DFT results

[r2SCAN] alpha-Zn3P2 (P42/nmc), (101) surface: ionization energy = 4.60 eV
[r2SCAN] hexagonal KB4CN3 (P63/mmc, No. 194), (0001) surface plane: ionization energy = 1.36 eV
[r2SCAN] hexagonal MgZn2O3 (P61, No. 169), (11-20) surface plane: ionization energy = 5.75 eV
[r²SCAN+rVV10] monoclinic CsAgZrS3 (P21/m, No. 11), (10-1) surface plane: ionization energy = 2.12 eV
[PBEsol] orthorhombic Na2O2 (Cmce, No. 64), (111) surface plane: ionization energy = 2.68 eV
[r2SCAN] berlinite-type BPO4, (10-10) surface plane: ionization energy = 9.36 eV
[r2SCAN] cubic Sr3B2N4 (Pm-3m, No. 221), (110) surface plane: ionization energy = 2.66 eV
[r²SCAN+rVV10] tetragonal Cs2NbI4F2 (I4/mmm, No. 139), (101) surface plane: ionization energy = 5.28 eV